bare W(110), surface W atom (bonded to 10 W, and to N of the adsorbate; 0.1 Å above the adsorbate-free surface's top heavy atom; one of 3 alike) beside intact adsorbed N2O, coverage 0.88 per nm² / r²SCAN ΔSCF on r²SCAN+rVV10 geometries (remark: its lab check passed, but had no case like this; at best metastable, as a reacted form is lower) / W 4f7/2 core-level binding energy relative to E<sub>F</sub> (calibrated against one experimental peak): 31.29 eV / W 4f7/2 binding energy shift relative to the substrate peak: -0.10 eV / initial-state term of ΔE<sub>B</sub>(W 4f7/2) relative to the substrate line: 0.07 eV / final-state contribution to the W 4f7/2 core-level shift relative to the substrate peak: -0.17 eV